First-principles data

At the PET-OMat-S (machine-learned potential) level, Ba3 Hf2 Se7 in I4/mmm shows a formation energy per atom of -1.67 eV atom⁻¹. According to PBEsol+SOC, Co5 Ru1 in P-62m has a N(E) within ~0.2 eV of EF of 1.515 states/eV per atom, a highest spin magnetic moment among all atomic sites of 1.577 μB and a maximum absolute local orbital moment of 0.075 μB. According to r2SCAN+SOC, TiTa2W8 in C2/m has a N(E) within ~0.4 eV of EF of 0.526 states/eV per atom. At the PET-OMat-S (machine-learned potential) level, Cu1 Ir3 La2 Zn4 in P-4m2 shows a c44 of 21.44 GPa, a Poisson's ratio νH in the Hill approximation of 0.401, a polycrystalline longitudinal elastic wave velocity vl of 3.638 km s⁻¹, a transverse acoustic velocity vT in polycrystalline form of 1.479 km s⁻¹ and a Debye characteristic temperature from elastic data of 187.3 K. According to r2SCAN meta-GGA, Mg1 O3 V1 in Cmcm ((010)-plane biaxial strain: -1%) has a distance from oxygen to the furthest atom in its first coordination sphere of 2.030 Å and a strain along the (010) plane normal of 0.845 %. At the DFT (PBEsol) level, Au3 Pd1 Sb6 in P3m1 shows a N(E) within ~0.2 eV of EF of 0.548 states/eV per atom. At the HSE06+D3(BJ) level, TiW3S7Te in P3m1 shows a volume per atom of 17.7 Å³/atom. According to DFT (PBEsol), Al1 Ir1 Mn1 Ni1 in Pmmm has a formation energy per atom of -0.43 eV atom⁻¹.